compound & system & method & mean in-plane stiffness (2D Young's modulus) [N/m] \\
\hline
ZnO & 2D slab & PET-MAD-S 1.6 (machine-learned potential) & 70.59 \\
WS2 & 2D slab & PW91 & 137.6 \\
GaTe & 2D slab & GGA-PBE & 54.24 \\
Sn2SSe & sheet & MACE-MPA-0 (machine-learned potential) & 25.77 \\
WMoSe4 & 2D slab & r²SCAN & 116.1 \\
TiSe2 & 2D slab & CHGNet 0.3.0 (machine-learned potential) & 15.24 \\
GeSb2SeTe3 & 2D slab & r2SCAN+rVV10 & 86.83 \\
ZnAl2S4 & 2D slab & rev-vdW-DF2 & 119.9 \\